Simulation summary

Formula; Symmetry; Theory; r2SCAN electronic dielectric constant; experiment
ordered Mg0.25Zn0.75O; Cm; r2SCAN; 3.82; -
tetraphosphorus nonaoxide; R-3c; r2SCAN; 2.66; -
Ag2MgGeTe4; I-42m; r2SCAN; 10.22; -
AlSiP3; Pnma; r2SCAN; 11.96; -
wolframite-type scandium niobate; -; r2SCAN; 4.98; -
HfSnO4; P2/c; r2SCAN; 4.23; -
alpha-beryllium oxide; -; r2SCAN; 2.95; electronic permittivity = 3 (wurtzite)
lanthanum formate; R3m; r2SCAN; 2.91; -
Mg2Sn2Sb3P; C2; r2SCAN; 11.32; -
SrAlSiN3; Pmc2_1; r2SCAN; 4.59; -
beryllium diphosphide; C2/c; r2SCAN; 9.05; -
ZnGeSbAs; Cc; r2SCAN; 16.25; -
Zn2Al2S5; P2_1; r2SCAN; 4.84; -
ZnBeSi2N4; I-4; r2SCAN; 4.61; -
potassium zirconate; Pnma; r2SCAN; 2.94; -
Pb2HgO2I2; C2/m; r2SCAN; 6.45; -
KNaSe; Pnma; r2SCAN; 3.63; -
Ag2HgSiSe3S; Cm; r2SCAN; 8.17; -
NaGaTe2; I4/mcm; r2SCAN; 8.35; -
Sr2Ga2O5; Pbca; r2SCAN; 3.42; -
α-GeTe; R3m; r2SCAN; 36.93; electronic permittivity = 37 (crystalline, degenerate p-type)
HgGe2O5; P-1; r2SCAN; 4.29; -
Y3Cu3Sb4; I-43d; r2SCAN; 22.53; -
tin(II) oxalate; C2/c; r2SCAN; 3.38; -
CaFe2O4-type strontium yttrium oxide; -; r2SCAN; 3.85; -
LaSiO3F; P-62c; r2SCAN; 3.11; -
Li2Ba4Cd3P6; Cmcm; r2SCAN; 9.44; -
NaLuCl4; Pbcn; r2SCAN; 2.71; -
Bi2WO4(TeO3)2; C2/c; r2SCAN; 5.33; -
BiCdO3; R3; r2SCAN; 6.07; -
AlSiCN; Pmn2_1; r2SCAN; 5.37; -
cadmium pyrophosphate; C2/c; r2SCAN; 3.02; -